Simulation summary

* trigonal AgCuAl (space group P3m1, #156), -2.4% [0001] uniaxial strain: vdW-DF2 theoretical electronic band gap 0.00 eV
* monoclinic ordered Cd$_{0.5}$Zn$_{0.5}$S (space group Cm, #8): PBE theoretical electronic band gap 1.51 eV
* rhombohedral lithium metathioborate (space group R3m, #160), 2 GPa: mBJ theoretical electronic band gap 1.61 eV
* SnO2 (space group P3121): PBE0 (remark: doubtful: the k-points may have missed a band edge, or a crossing of bands) theoretical electronic band gap 4.18 eV; vs measured: SnO2 (P42/mnm): band gap 3.5 eV (n-type electrode)
* hexagonal HfMoN$_2$ (space group P$\bar{6}$m2, #187): optB88-vdW theoretical electronic band gap 0.00 eV
* rhombohedral SrBiFeMnO$_6$ (space group R3, #146): PBE+U theoretical electronic band gap 1.01 eV
* orthorhombic FePtNi$_2$ (space group Pmmm, #47): LAK theoretical electronic band gap 0.00 eV
* rock-salt rubidium chloride, 6 GPa: GW (G0W0@LDA) theoretical electronic band gap 8.31 eV; vs measured: RbCl (rocksalt, Fm-3m) at ambient pressure: band gap 8.2 eV (80 K, direct, Γ15(3/2)-Γ1 interband threshold, optical absorption)